Computed values

## adsorbate-free Ir(111), band of the bend of CH bonded to two C and Ir (mixed with the C-C stretch of CH bonded to two C and Ir; bend of CH bonded to two C and Pt; the 4th highest in wavenumber of 6 such; one mode per cell) at the reacting site after the step Pt(MeCp)Me3 → Pt(MeCp)Me2* + Me*, 1.0 nm² cell
r²SCAN+rVV10 results
remark: not checked against measurements; other bonds also changed, which the equation doesn't show; the product may have lower forms
infrared intensity I⊥ (per cell, field perpendicular to the surface plane): 0.0 km/mol

## scandium trialuminide (Pm-3m, No. 221), point defect Zr_Sc
r2SCAN results
QTAIM atomic charge q(Zr): 0.84 e
local magnetic moment on Zr: 0 μ_B
d_min(Zr-Al): 2.90 Å

## gas-phase reaction Hf(CH3O)3Cp + SiH3OH → Hf(OSiH3)(CH3O)2Cp + CH3OH, second reactant: a molecular model of a lone silanol, in its smallest model; surface modeled: silica
transition-state theory with Eckart tunneling on ωB97M-V//ωB97X-D3(BJ) results
remark: not checked against measurements; overstated, as the saddle lies below the reactants
log10 of the fraction of collisions leading to reaction at 100 °C (high-pressure limit): -2.8

## RuCp2 adsorbed on Ru(10-15) precovered with 11.8 H per nm², 1.69 nm² cell
rev-vdW-DF2 results
remark: this method missed its lab check on clean surfaces; an adsorbate's ring lies on the surface, and has nearly left its metal; an adsorbed state may be short-lived; it binds differently on the clean surface
adsorption energy penalty vs. the clean surface (positive = weaker binding): 1.14 eV

## amorphous multicomponent oxide with In, Ga and Zn cations in a mole ratio of 3:2:1, O atom (bonded to 3 In and 1 Ga; 2.78 Å from the defect) at an O vacancy holding two H (charge +2; as one H on metal and a hydroxyl; the missing O was bonded to 2 In and 2 Ga; nearest metals Ga at 1.7 Å, In at 2.3 Å, In at 2.4 Å, Ga at 2.6 Å and In at 3.5 Å)
LAK on r²SCAN geometries results
remark: such values missed their lab check; a learned potential made the glass
C_Q (e²qQ/h) of ¹⁷O: 1.24 MHz

## Ga-Zn-O in the amorphous phase (Ga:Zn at. ratio 1:2), O atom (bonded to 1 Ga and 2 Zn at 1.82 to 1.96 Å), defect-free, quenched sample 4
r²SCAN with semicore states results
remark: such values missed their lab check; a learned potential made the glass
C_Q (e²qQ/h) of ¹⁷O: 4.86 MHz

## gallium mononitride, point defect Li_Ga, charge -2, C3v symmetry, local vibrational mode: the 5th highest of 7, mostly of atoms other than the defect's Li, in a phonon gap
r2SCAN results
fraction of the mode's kinetic energy on one N atom 2.03 Å from the defect Li atom: 0.40
kinetic energy distribution (KED) fraction for the most strongly contributing of 3 N atoms located 2.02 Å from the defect Li: 0.10
fraction of the mode's kinetic energy on an N atom 2.02 Å from the defect's Li (2nd largest fraction among 3 such atoms): 0.09
KE(N)/KE(mode) for N at 2.02 Å from defect Li (3rd highest ratio of 3 such atoms): 0.09
fraction of the mode's kinetic energy localized on the defect's Li atom: 0.07
fractional contribution of a nearby gallium atom to the kinetic energy of the mode (greater of 2 such contributions): 0.02

## Si (Fd-3m), interstitial Cl at the perfect screw dislocation, Burgers vector 1/2⟨110⟩, line along ⟨110⟩, core structure: glide set, reconstructed with a double period, one defect per 15.4 Å of line
r2SCAN results
remark: this method missed its lab check
defect–dislocation interaction energy, attraction counted as positive, Fermi energy 0.21 eV above the valence band edge: 2.78 eV
defect–dislocation interaction energy, attraction counted as positive, Fermi energy 0.57 eV above the valence band edge: 2.78 eV

## NH₂- and NH-covered beta-phase Si₃N₄(0001) (6.0 and 6.0 per nm², respectively), C atom (in a molecule with no bond to the surface; bonded to 3 C and Ru; one of 3 alike) of intact adsorbed (2,4-dimethylpentadienyl)(ethylcyclopentadienyl)ruthenium, coverage 0.67 per nm²
r²SCAN ΔSCF on r²SCAN+rVV10 geometries results
remark: its lab check passed, but had no case like this
C 1s binding energy (referenced to the vacuum level of the adsorbate-free surface, calibrated to one measured line): 289.64 eV

## AsH₃ adsorption on OH- and H-covered Ge(100)-2×1, one OH and one H per dimer, all OH on the same side of the row, coverage 0.78 per nm², intact
r²SCAN+rVV10 results
remark: not checked against measurements
adsorption energy (negative if bound): -0.31 eV

## CH₃CH(C)NCHCNC(CH)CH₂ on Ni(111)
rev-vdW-DF2 results
q_ads (Bader): -1.43 e

## hydroxylated β-Ga2O3(010), with 5.8 terminal OH and 5.8 bridging OH per nm², F atom (in F5W; bonded to W) of the adsorbed product of the step O-H* + WF6 → O-WF5* + HF, coverage 0.73 per nm²
r²SCAN ΔSCF on r²SCAN+rVV10 geometries results
remark: its lab check passed, but had no case like this; the product may have lower forms; less sure, as electrons probably drifted into a level that the hole pulls down
F 1s binding energy (referenced to the vacuum level of the adsorbate-free surface, calibrated to one measured line): 690.08 eV

## NH3 adsorbed on Al-terminated NiAl(100)
optB88-vdW//rev-vdW-DF2 results
remark: the same calculation in rev-vdW-DF2 missed its lab check on binding energies
harmonic Gibbs free energy of adsorption at 10 Pa and 200 °C: -0.18 eV
harmonic Gibbs free energy of adsorption at 10 Pa and 300 °C: 0.04 eV
harmonic Gibbs free energy of adsorption at 10 Pa and 400 °C: 0.26 eV

## RuSi (Pm-3m), under a constant hydrostatic pressure of 4 GPa, in tension along [111], other stresses relaxed, stress and strain counted from the hydrostatic state
r2SCAN results
remark: past the first instability in r2SCAN
minimum eigenvalue of the acoustic tensor at 10% tensile strain: 66.1 GPa
minimum eigenvalue of the acoustic tensor at 17.5% tensile strain: 27.1 GPa

## freestanding (110)-oriented tetragonal ZrO₂ (P42/nmc) thin film with a thickness of 6 cation layers, indexed on a 3.6 × 3.6 × 5.2 Å cell, with 1 × (3 O replaced by 2 N) on each face per 26 Å² cell
r²SCAN+rVV10 results
remark: not checked against measurements; it may have no barrier to the lower form; only metastable
mean cation–anion bond length in cation layer 1 (numbered from the surface, average of the two faces): 2.093 Å
mean cation–anion bond length in cation layer 2 (numbered from the surface, average of the two faces): 2.162 Å
mean cation–anion bond length in cation layer 3 (numbered from the surface, average of the two faces): 2.148 Å

## gaseous Sb(OMe)2, name: dimethoxoantimony
binary-encounter-Bethe (BEB) theory on G0W0 levels//ωB97X-D3(BJ) results
remark: not checked against measurements
total ionisation cross section σ_ion for 8 eV electrons: 0.0317 Å²
total ionisation cross section σ_ion for 10 eV electrons: 0.345 Å²
total ionisation cross section σ_ion for 12 eV electrons: 1.02 Å²
total ionisation cross section σ_ion for 15 eV electrons: 2.45 Å²
total ionisation cross section σ_ion for 20 eV electrons: 5.50 Å²
total ionisation cross section σ_ion for 30 eV electrons: 9.86 Å²

## Si2CN4 (Aea2), Nb on C's site
r²SCAN with HSE06 band edges results
remark: a charge may not be stable; this method missed its lab check on levels
ZPL energy for hole capture by the 0 charge state: 3.23 eV
reorganisation energy λ for hole capture by a centre of charge 0: 1.71 eV
mean phonon energy Eph for capture of a hole by the 0 charge state: 84 meV
lower bound on the electron–phonon coupling strength (Huang–Rhys S) for hole capture at defect charge 0: 20.2
classical hole capture barrier (q = 0): 0.34 eV
300 K emission peak width (FWHM) for capture of a VBM hole by the 0 charge state: 0.93 eV

## sapphire (aluminum(III) oxide), C_Al–F_O pair, charge +1, spin 1/2, about C1 symmetry, nucleus: Al with 6 O at 1.77 to 2.15 Å, 3.12 Å from the atom with the most spin
r²SCAN on HSE06 geometries results
²⁷Al nuclear quadrupole coupling constant (NQCC): 7.29 MHz
N↑ − N↓ in the atom's Voronoi cell: 0.007 electrons

## hydroxylated monoclinic HfO2(001), with 7.6 bridging OH per nm², then modified (OH replaced by Br: 0.9 per nm²), recoil ejection of HfBr from the surface, kick along the outward normal to the group HfBr as a whole, which has 6 Hf-O bonds to the surface and whose Hf lies 2.44 Å below the highest atom, 1.06 nm² cell at 0 K, one trajectory after a recoil of 17.0 eV, the departing fragment being the kicked atoms with any ligands that hung on them, less any that have broken away
r²SCAN molecular dynamics results
remark: may be off, as the trajectory didn't conserve energy well
normal kinetic energy of the departing fragment at 149.56 fs: 2.41 eV
normal kinetic energy of the departing fragment at 190.7 fs: 1.70 eV
normal kinetic energy of the departing fragment at 233.14 fs: 1.79 eV
normal kinetic energy of the departing fragment at 281.46 fs: 1.37 eV

## reaction Al(N(CH3)2)(MeCp)* → Al(N(CH3)2)* + (MeCp)* on Al-terminated D023-ZrAl3(110)
harmonic transition-state theory on r²SCAN+rVV10//rev-vdW-DF2 results
remark: the same calculation in rev-vdW-DF2 missed its lab check on barriers
log10 of the forward rate constant in s⁻¹ at 200 °C: 5.4
log10 of the forward rate constant in s⁻¹ at 300 °C: 6.7
log10 of the forward rate constant in s⁻¹ at 400 °C: 7.6
log10 of the reverse rate coefficient in s⁻¹ per surface site at 300 °C, for unit coverages of the reacting species: 10.3

## reaction Ni(CH3CH(CH2)NC(CH3)NCH(CH3)CH3)* → Ni* + CH3CH(CH2)NC(CH3)NCH(CH3)CH3* on Ni/Si-terminated NiSi(010) (axes b < a < c)
optB88-vdW//rev-vdW-DF2 results
remark: this method puts whole depositions too far uphill
reaction energy at infinite separation of the adsorbed species: -0.03 eV

## gaseous GaH2(hmds), name: (bis(trimethylsilyl)amido)dihydridogallium
binary-encounter-Bethe (BEB) theory on G0W0 levels//ωB97X-D3(BJ) results
remark: not checked against measurements
total ionisation cross section σ_ion for 10 eV electrons: 0.119 Å²
total ionisation cross section σ_ion for 12 eV electrons: 1.11 Å²
total ionisation cross section σ_ion for 15 eV electrons: 4.57 Å²
total ionisation cross section σ_ion for 20 eV electrons: 12.4 Å²
total ionisation cross section σ_ion for 30 eV electrons: 23.0 Å²
total ionisation cross section σ_ion for 50 eV electrons: 30.9 Å²

## W substituting for Sc at the Al₃Sc(111)/N-terminated TiN(111) coincidence interface, substituting on the most open Sc site, one solute atom per 0.87 nm², matched at 1:4 surface cells, rotated by 0°, TiN strained by -3.4% and -3.4%
r2SCAN results
remark: not checked against measurements; an idealized interface, with no sites tried inside the TiN
solute segregation energy, referenced to a substitutional site in bulk Al₃Sc (negative values favour segregation): -0.37 eV

## Si2N2O (Cmc21), Bi on Si's site, net spin 0 μB at charge -1 and 1 μB at charge -2
HSE06 results
remark: it has rearranged away from the named sites; one charge is never the lowest (negative U); such barriers missed their lab check, and real ones can be far lower
ΔEb for electron capture, q = -1 (classical, from potential energy curves along the configuration coordinate): 0.11 eV
Marcus barrier height for electron trapping at the defect with charge -1: 0.11 eV

## CuAu-type InGaAs₂, point defect Si_Ga, In and Ga in alternate (001) planes (the real alloy is mostly random), charge +1, D2d symmetry
r2SCAN results
mean Si–As distance over 4 neighbors of the defect Si atom in a 64-site cell with one k-point: 2.411 Å
total spin moment m_spin: 0 μ_B

## F in-diffusion at Al-terminated Al₃Ti(110), the most weakly bound atom of an adsorbed layer of 5.7 F atoms/nm² (4 per cell), with the others left on the surface, from its most stable site on the surface to that up to 2.15 Å deep
BEEF-vdW on rescaled rev-vdW-DF2 geometries results
remark: not checked against measurements; a lower route may have been missed
overall activation energy (no ZPE): 2.98 eV

## vapor-phase oxidative addition (OA) step Ru(CH₂CHCHCH₂)(CO)₂ + CH₃OH → RuH(CH₂CHCHCH₂)(CH₃O)(CO)₂
ωB97X-D3(BJ) results
ΔS‡(298 K, 1 bar) relative to separated reactants on the singlet surface: -174.9 J/(mol K)
ΔZPE‡ (singlet, relative to separated reactants): -6.9 kJ/mol

## Si(NHSiH₃)₂F-NHSiH₃ + CH3COOH in aqueous solution, Si-N bond cleavage (silicon nitride cluster model), 3 further explicit waters, etchant at 1 mol/L, an alternative to the lowest path found, associative path
ωB97M-V/C-PCM//B3LYP-D4 results
remark: this method missed its lab check; ωB97M-V's Si-N barriers are far below those from measured etch rates
Gibbs free energy of activation ΔG‡ at 25 °C for the greatest climb from the reactants or any previously reached minimum: 66.2 kJ/mol

## the transition state for diffusion of N into the Sc-terminated ScSi(010) surface, axes c < a < b, 1.7 N atoms/nm², between its most stable site on the surface and that up to 2.15 Å deep
rev-vdW-DF2 results
N vibrational frequency (lower of two transverse modes, frozen lattice): 468 cm-1
higher of the two N vibrational frequencies perpendicular to the path (host atoms fixed): 697 cm-1

## niobium trialuminide (I4/mmm, No. 139), Si diffusion by exchange with a vacancy, on Al's site, paired with a vacancy of Al
r2SCAN results
Q_Bader(Si), lowest-energy state: -1.51 e
magnetic moment of the silicon atom in the minimum-energy configuration: 0 μ_B
defect-induced volume change upon relaxation, lowest-energy state: -6.5 Å^3
shortest Si-Al distance in the lowest-energy state: 2.65 Å
shortest Si-Nb distance in the lowest-energy state: 2.80 Å

## SiO2 (P41212), α-cristobalite structure, in shear on (011) along [100], other stresses relaxed
r2SCAN results
frequency of the softest zone-centre optical mode under 35% shear strain (negative values denote imaginary modes): 3.15 THz
frequency of the softest zone-centre optical mode under 45.5% shear strain (negative values denote imaginary modes): 2.70 THz
frequency of the softest zone-centre optical mode under 47.2% shear strain (negative values denote imaginary modes): 2.45 THz

## amorphous In-Ga-Zn oxide (In:Ga:Zn = 1:3:2), hydroxyl's O at interstitial H (charge +1)
LAK with a full core hole on r²SCAN geometries results
remark: such values missed their lab check; a learned potential made the glass; some sites include a lasting rearrangement of the glass
photon energy at which the O K-edge absorption cross-section rises to 0.25 Mb (mean of 35 sites, 1 eV broadening, calibrated on the experimental ZnO peak): 533.66 eV
minimum O K-edge absorption onset over 35 sites (cross-section threshold 0.25 Mb, 1 eV broadening, calibrated to the measured ZnO peak): 532.84 eV
highest O K-edge XAS onset energy among 35 sites (at a cross section of 0.25 Mb, broadened by 1 eV, aligned to the experimental ZnO peak): 534.48 eV
1σ scatter of the O K-edge XAS onset over 35 sites: 0.43 eV
onset energy E_onset of the O K absorption edge at 0.25 Mb (average of the 3 sites with a first coordination shell of 2 Ga, 1 eV broadening, calibrated against the measured ZnO peak): 534.12 eV
O K-edge XANES onset at 0.25 Mb (mean of the 5 sites with 1 Ga and 1 Zn nearest neighbours, broadened by 1 eV, energy scale aligned to the measured ZnO peak): 533.81 eV